DFT results

Within rev-vdW-DF2, Al(CH3)3 on Al/Rh-terminated RhAl(110) in the presence of preadsorbed CH2CHCH2 (3.0 × 10¹⁴ cm⁻²) (lateral cell area: 1.01 nm²) is found to have a nearest surface Rh distance from adsorbate Al of 2.52 Å, a shortest bond between an Al atom of the adsorbate and an Al atom of the surface of 3.00 Å, a nearest surface Rh distance from adsorbate C of 2.23 Å, a maximum Al-C bond length within the adsorbate of 2.32 Å and a d_Al–H of the adsorbed species of 1.96 Å.